r²SCAN+rVV10 run on one Kr atom on suspended monolayer graphene with a mono-H-terminated V6 vacancy (6 terminated rim atoms), saddle-point configuration for penetration finished: pore expansion (mean in-plane displacement of the nearest atoms away from the guest) = 0.16 Å